Simulation summary

When the (100) face of scandium orthotantalate in Pmn2₁ (5.9 Å thin film) is calculated with r2SCAN, the ionization potential is 7.24 eV.

We ran BLYP on the (11-20) surface of La2CoAlO6 in R-3 (10.7 Å film) and found that its ionization potential is 4.64 eV.

When a neutral Se vacancy (4-fold site) in a sheet of ScSe2 (36-atom cell) is calculated with PBEsol, the ionization potential is 5.87 eV.

When the (100) face of CsRbBi₂S₄ in C2 (7.8 Å thin film) is calculated with LDA, the ionization potential is 4.28 eV.

When the (100) surface of Al3PAs2 in C2 (11.9 Å film) is calculated with PBEsol, the ionization potential is 5.46 eV.

We ran HISS on the (112̄0) face of CsGaBiH in P3m1 (9.1 Å thin film) and found that its ionization potential is 4.17 eV.

We ran TPSS on a 2D form of SnTeS₄ in Pmn2₁ (1-layer) and found that its ionization potential is 5.99 eV.

We ran r2SCAN on the (10-10) surface of Ba3Se2Po in P-3m1 (12.3 Å film) and found that its ionization potential is 3.89 eV.

When the (101̄0) face of trimagnesium dinitride in P6₃/mmc (9.0 Å thin film) is calculated with TASK, the ionization potential is 2.77 eV.

We ran r²SCAN+rVV10 on the (10-11) surface of BaCaBiBr in R-3m (4.5 Å film) and found that its ionization potential is 4.44 eV.

We ran N12-SX on the (112̄0) face of BeCd₄SSe₄ in R3m (8.2 Å thin film) and found that its ionization potential is 6.20 eV.

When the (100) face of MgAg₂SiS₄ in I4̄2m (11.0 Å thin film) is calculated with r2SCAN, the ionization potential is 6.53 eV.

When a 2D form of Bi₂PoSe₂ in R3m (2-layer slab) is calculated with r²SCAN+D3(BJ) (remark: doubtful), the ionization potential is 6.13 eV.

When the (110) face of BC8 elemental silicon (4.7 Å layer with hydrogen surface passivation) is calculated with LDA, the ionization potential is 5.14 eV.

We ran PBEsol+D3(BJ) on a 2D form of strontium dithionate in R3 (4-layer slab) and found that its ionization potential is 7.97 eV.

When the (112̄0) face of Ta₂RuNiSi₂ in R3m (8.1 Å thin film) is calculated with PBEsol, the ionization potential is 4.21 eV.

When a 2D form of SnB₂O₃F₂ in P31m (1-layer) is calculated with rVV10 (remark: doubtful), the ionization potential is 10.44 eV.

We ran PBEsol on the (110) face of Rb₂CdZn₂O₄ in C2/m (9.8 Å thin film) and found that its ionization potential is 4.16 eV.

We ran HSE06 on the (100) surface of In5P3As2 in C2 (18.8 Å film) and found that its ionization potential is 4.71 eV.

When the (001) face of pyrite-type GeN₂ (11.7 Å thin film) is calculated with LDA, the ionization potential is 5.33 eV.

When a 2D form of Hf₂ZrTiSe₈ in C2/m (2-layer slab) is calculated with HLE17, the ionization potential is 7.03 eV.

We ran vdW-DF2 on a slab model of the (001) surface of germanium ditelluride (with a thickness of about 12 Å) and found that its ionization potential is 5.25 eV.

When the (112̄0) face of rubidium nickel tribromide in P6₃/mmc (14.5 Å thin film) is calculated with HSEsol (remark: not the ground state), the ionization potential is 6.83 eV.

We ran optPBE-vdW on the (001) face of aluminium oxide in C2/c (11.6 Å thin film) and found that its ionization potential is 6.47 eV.